Calculations on a germanium substitutional on gallium (GeGa) in a sheet of GaAlSe₃ (1 out of 6) with HSE12s (remark: doubtful) yield a conduction band minimum below the vacuum level of 4.75 eV.
With HSE06, we obtain for Hf substituting for Ti in a sheet of TiS2I2 (1 in 8) a conduction band minimum below the vacuum level of 4.66 eV.
Calculations on the K₅H₄F(100) surface [#71] (thickness t = 7.8 Å) with LDA yield a conduction band minimum below the vacuum level of 1.09 eV.
Calculations on a 2D sheet of InGaSeTe [#186] (1 ML) with HSE06+D3 (remark: doubtful) yield a conduction band minimum below the vacuum level of 3.89 eV.
With PBEsol, we obtain for the chalcopyrite LiAlTe₂(110) surface (thickness t = 15.7 Å) a conduction band minimum below the vacuum level of 3.65 eV.
Calculations on a neutral S-on-Te antisite in a sheet of Bi2STeI2 (36-atom cell) with MS-B86bl (remark: doubtful) yield a conduction band minimum below the vacuum level of 4.52 eV.
Calculations on the cubic CaF₂(311) surface (thickness t = 9.8 Å) with HSEsol yield a conduction band minimum below the vacuum level of 1.15 eV.
With WC, we obtain for the LaVO₄(001) surface [#88] (thickness t = 5.9 Å) a conduction band minimum below the vacuum level of 3.23 eV.
With LDA, we obtain for the (010) surface of InGa4As4Sb [Cm] (6.2 Å film) a conduction band minimum below the vacuum level of 4.75 eV.
Calculations on the rocksalt PbPo(001) surface (thickness t = 16.4 Å) with PBEsol yield a conduction band minimum below the vacuum level of 4.13 eV.
With LDA, we obtain for the (100) surface of CsNaPo [P4/nmm] (10.7 Å film) a conduction band minimum below the vacuum level of 1.92 eV.
With r2SCAN+D3(BJ), we obtain for the foordite SnNb₂O₆(001) surface (thickness t = 8.3 Å) a conduction band minimum below the vacuum level of 4.24 eV.